Within ωB97X-D3(BJ), the gas-phase ligand exchange Sc(Me-amd)3 + BH3 → ScH(Me-amd)2 + BH2N(C(CH3)(NCH3))(CH3) (Me-amd: N,N'-dimethylacetamidinate) is found to have a reaction entropy change ΔS at 298 K and a pressure of 1 bar of 37.5 J/(mol K) and a ZPE correction to ΔH_rxn of 5.4 kJ mol⁻¹.

the gas-phase oxidative addition Rh(CH2CHCH2)(CO) + SiH2Cl2 → Rh(CH2CHCH2)(SiH2Cl)Cl(CO) was studied in ωB97X-D3(BJ) (remark: an atom bridges the metal and another atom in the product), where its reaction entropy change ΔS at 298 K and a pressure of 1 bar equals -176.1 J/(mol K) and its ZPE correction to ΔH_rxn equals 5.5 kJ mol⁻¹.

the metathesis reaction Nb(CH3)3F2 + Al(CH3)3 → Nb(CH3)4F + Al(CH3)2F in the gas phase was studied in ωB97X-D3(BJ), where its reaction entropy change ΔS at 298 K and a pressure of 1 bar equals -10.6 J/(mol K) and its ZPE correction to ΔH_rxn equals 5.2 kJ mol⁻¹.

the gas-phase oxidative addition IrCp + CH4 → IrH(CH3)Cp was studied in ωB97X-D3(BJ), where its reaction entropy change ΔS at 298 K and a pressure of 1 bar equals -153.1 J/(mol K) and its ZPE correction to ΔH_rxn equals 2.6 kJ mol⁻¹.